Calculated properties

V2PtC (P63/mmc) | Eliashberg theory (on r²SCAN's linear response, with PBEsol's spin-orbit correction) | γ (r2SCAN, with SOC correction if any): 6.95 mJ/(mol K²) | anisotropic Migdal–Eliashberg critical temperature T<sub>c</sub> (r²SCAN, SOC-corrected where applicable): 0.0 K | EPC constant λ: 0.311 | isotropic Eliashberg T<sub>c</sub> (r2SCAN, SOC-corrected where applicable): 0.0 K | λ⟨ω²⟩ (r2SCAN, with any SOC correction): 407 meV² | ω<sub>ln</sub>: 24.8 meV
BaFeN<sub>2</sub> (No. 64) | r2SCAN | enthalpy of formation: -0.6 eV/atom
V<sub>3</sub>Te (No. 223), (210) surface plane | r2SCAN | work function: 4.0 eV
TiV2O4 (Fd-3m) | Boltzmann equation in r²SCAN+U | wave-like tunneling fraction of the lattice thermal conductivity at 300 K from the Boltzmann transport equation with r2SCAN+U: 1.92 % | mean phonon Γ/ω (r2SCAN+U, 300 K): 0.7 %